Calculated properties

Within HSE06 on r2SCAN+rVV10 geometries, ZB Al0.67Sc0.33N containing 2.08% lutetium (cation basis) (0 GPa, Al31Sc16LuN48 quasirandom supercell, single configuration) (remark: not checked against measurements) is found to have an energy relative to the wurtzite phase of 113.7 meV per formula unit.
Within DFT-PBEsol, the layered hexagonal polymorph of GaN (kept unbuckled) with scandium on 16.7% of all metal sites and every other basal plane left dopant-free (σ = 0, Ga40Sc8N48 supercell) (remark: not checked against measurements) is found to have an energy relative to the wurtzite phase of 324.3 meV per formula unit.
Within DFT (r2SCAN), rock salt AlN with compensating vacancies on 4.17% of the cation sites and compensating vacancies on 4.17% of the N sites (σ = 0, Al46N46 supercell) (remark: the same calculation in r2SCAN+rVV10 missed its lab check) is found to have an energy relative to the wurtzite phase of 277.1 meV per formula unit.
calcium and vanadium co-doped AlN, rocksalt phase, at 16.7% and 8.33% of the cation sites, respectively (0 GPa, Al36Ca8V4N48 quasirandom supercell, single configuration) was studied in DFT (r2SCAN) (remark: the same calculation in r2SCAN+rVV10 missed its lab check), where its energy relative to the wurtzite phase equals 323.5 meV per formula unit.
rock salt GaN with Si on 12.5% of the cation sites and compensating vacancies on 4.17% of the cation sites (stress-free, one quasi-random Ga40Si6N48 cell) was studied in DFT (LDA) (remark: the same calculation in r2SCAN+rVV10 missed its lab check), where its energy relative to the wurtzite phase equals 749.5 meV per formula unit.
Within HSE06 on r2SCAN+rVV10 geometries, ZB ZnO containing 25% beryllium (cation basis) (0 GPa, Zn36Be12O48 quasirandom supercell, single configuration) (remark: not checked against measurements) is found to have an energy relative to the wurtzite phase of 18.6 meV per formula unit.
layered hexagonal (held flat) Al0.75Sc0.25N with Zn on 4.17% of the cation sites and O on 4.17% of the anion sites (stress-free, one quasi-random Al34Sc12Zn2N46O2 cell) was studied in HSE06 on r2SCAN+rVV10 geometries (remark: not checked against measurements), where its energy relative to the wurtzite phase equals 128.9 meV per formula unit.
Within DFT (LDA), layered hexagonal (held flat) Al0.83Sc0.17N with In on 12.5% of the cation sites (stress-free, one quasi-random Al34Sc8In6N48 cell) (remark: not checked against measurements) is found to have an energy relative to the wurtzite phase of 155.8 meV per formula unit.
Within DFT (LDA), layered hexagonal ZnO alloyed with Cd (41.7% of the cation sublattice), flat layers imposed (0 GPa, Zn28Cd20O48 quasirandom supercell, single configuration) (remark: not checked against measurements) is found to have an energy relative to the wurtzite phase of 88.7 meV per formula unit.
Within DFT (LDA), calcium and germanium co-doped AlN, rocksalt phase, at 12.5% and 12.5% of the cation sites, respectively (0 GPa, Al36Ca6Ge6N48 quasirandom supercell, single configuration) (remark: the same calculation in r2SCAN+rVV10 missed its lab check) is found to have an energy relative to the wurtzite phase of 291.7 meV per formula unit.
Within DFT (LDA), boron-doped Ga0.75Sc0.25N, rocksalt phase, doping level 2.08% of cation sites (0 GPa, Ga35Sc12BN48 quasirandom supercell, single configuration) (remark: the same calculation in r2SCAN+rVV10 missed its lab check) is found to have an energy relative to the wurtzite phase of 438.3 meV per formula unit.
zb-GaN:Mg,Ti with Mg on 4.17% and Ti on 4.17% of cation sites (0 GPa, Ga44Mg2Ti2N48 quasirandom supercell, single configuration) was studied in DFT (r2SCAN) (remark: not checked against measurements), where its energy relative to the wurtzite phase equals 25.4 meV per formula unit.
boron-doped Al0.67Sc0.33N, rocksalt phase, doping level 16.7% of cation sites (0 GPa, Al24Sc16B8N48 quasirandom supercell, single configuration) was studied in r2SCAN+rVV10 (remark: this method missed its lab check), where its energy relative to the wurtzite phase equals 121.0 meV per formula unit.
layered hexagonal (held flat) Al0.75Sc0.25N with In on 4.17% of the cation sites (stress-free, one quasi-random Al34Sc12In2N48 cell) was studied in DFT (r2SCAN) (remark: not checked against measurements), where its energy relative to the wurtzite phase equals 152.0 meV per formula unit.
rock salt GaN with Zn on 8.33% of the cation sites and Ti on 8.33% of the cation sites (stress-free, one quasi-random Ga40Zn4Ti4N48 cell) was studied in HSE06 on r2SCAN+rVV10 geometries (remark: the same calculation in r2SCAN+rVV10 missed its lab check), where its energy relative to the wurtzite phase equals 779.4 meV per formula unit.
layered hexagonal (held flat) GaN with Zn on 25% of the cation sites and Zr on 25% of the cation sites (stress-free, one quasi-random Ga24Zn12Zr12N48 cell) was studied in r2SCAN+rVV10 (remark: not checked against measurements), where its energy relative to the wurtzite phase equals 191.5 meV per formula unit.
Within DFT (r2SCAN), layered hexagonal (held flat) Al0.67Sc0.33N with O on 12.5% of the anion sites and compensating vacancies on 4.17% of the cation sites (stress-free, one quasi-random Al30Sc16N42O6 cell) (remark: not checked against measurements) is found to have an energy relative to the wurtzite phase of 92.2 meV per formula unit.
Within r2SCAN+rVV10, h-GaN (layers fixed flat) with 41.7% Sc on the cation sublattice in fully substituted c-axis columns (σ = 0, Ga28Sc20N48 supercell) (remark: not checked against measurements) is found to have an energy relative to the wurtzite phase of 146.0 meV per formula unit.
Si-doped rocksalt Al0.67Sc0.33N with Si on 6.25% of cation sites and charge-compensating cation vacancies on 2.08% (0 GPa, Al28Sc16Si3N48 quasirandom supercell, single configuration) was studied in DFT-PBEsol (remark: the same calculation in r2SCAN+rVV10 missed its lab check), where its energy relative to the wurtzite phase equals 52.7 meV per formula unit.
(Mg, Si) co-doped layered hexagonal GaN with 12.5% Mg and 12.5% Si on the cation sites, layers held flat (0 GPa, Ga36Mg6Si6N48 quasirandom supercell, single configuration) was studied in r2SCAN+rVV10 (remark: not checked against measurements), where its energy relative to the wurtzite phase equals 424.8 meV per formula unit.
ZB Al0.67Sc0.33N containing 12.5% yttrium (cation basis) (0 GPa, Al26Sc16Y6N48 quasirandom supercell, single configuration) was studied in DFT (LDA) (remark: not checked against measurements), where its energy relative to the wurtzite phase equals 150.5 meV per formula unit.
zb-GaN:Zn,Ta with Zn on 16.7% and Ta on 8.33% of cation sites (0 GPa, Ga36Zn8Ta4N48 quasirandom supercell, single configuration) was studied in DFT-PBEsol (remark: not checked against measurements), where its energy relative to the wurtzite phase equals 55.8 meV per formula unit.
Within DFT (r2SCAN), dysprosium-doped AlN, rocksalt phase, doping level 4.17% of cation sites (0 GPa, Al46Dy2N48 quasirandom supercell, single configuration) (remark: the same calculation in r2SCAN+rVV10 missed its lab check) is found to have an energy relative to the wurtzite phase of 384.3 meV per formula unit.
Within HSE06 on r2SCAN+rVV10 geometries, yttrium-doped Al0.75Sc0.25N, rocksalt phase, doping level 2.08% of cation sites (0 GPa, Al35Sc12YN48 quasirandom supercell, single configuration) (remark: the same calculation in r2SCAN+rVV10 missed its lab check) is found to have an energy relative to the wurtzite phase of 173.4 meV per formula unit.
rock salt GaN with Y on 8.33% of the cation sites (stress-free, one quasi-random Ga44Y4N48 cell) was studied in DFT (LDA) (remark: the same calculation in r2SCAN+rVV10 missed its lab check), where its energy relative to the wurtzite phase equals 721.6 meV per formula unit.
layered hexagonal AlN alloyed with Ga (66.7% of the cation sublattice), flat layers imposed (0 GPa, Ga32Al16N48 quasirandom supercell, single configuration) was studied in DFT-PBEsol (remark: not checked against measurements), where its energy relative to the wurtzite phase equals 405.8 meV per formula unit.
boron-doped AlN, rocksalt phase, doping level 16.7% of cation sites (0 GPa, Al40B8N48 quasirandom supercell, single configuration) was studied in DFT (LDA) (remark: the same calculation in r2SCAN+rVV10 missed its lab check), where its energy relative to the wurtzite phase equals 337.8 meV per formula unit.
Within DFT-PBEsol, calcium and tantalum co-doped GaN, rocksalt phase, at 25% and 12.5% of the cation sites, respectively (0 GPa, Ga30Ca12Ta6N48 quasirandom supercell, single configuration) (remark: the same calculation in r2SCAN+rVV10 missed its lab check) is found to have an energy relative to the wurtzite phase of 245.6 meV per formula unit.
Within r2SCAN+rVV10, zb-GaN:Ca,Zr with Ca on 8.33% and Zr on 8.33% of cation sites (0 GPa, Ga40Ca4Zr4N48 quasirandom supercell, single configuration) (remark: not checked against measurements) is found to have an energy relative to the wurtzite phase of 31.8 meV per formula unit.
Within HSE06 on r2SCAN+rVV10 geometries, the layered hexagonal polymorph of AlN (kept unbuckled) with scandium on 33.3% of all metal sites and every other basal plane left dopant-free (σ = 0, Al32Sc16N48 supercell) (remark: not checked against measurements) is found to have an energy relative to the wurtzite phase of 96.0 meV per formula unit.
Within DFT (LDA), indium-doped AlN, rocksalt phase, doping level 4.17% of cation sites (0 GPa, Al46In2N48 quasirandom supercell, single configuration) (remark: the same calculation in r2SCAN+rVV10 missed its lab check) is found to have an energy relative to the wurtzite phase of 255.2 meV per formula unit.
Within HSE06 on r2SCAN+rVV10 geometries, lanthanum-doped Ga0.75Sc0.25N, rocksalt phase, doping level 4.17% of cation sites (0 GPa, Ga34Sc12La2N48 quasirandom supercell, single configuration) (remark: the same calculation in r2SCAN+rVV10 missed its lab check) is found to have an energy relative to the wurtzite phase of 536.8 meV per formula unit.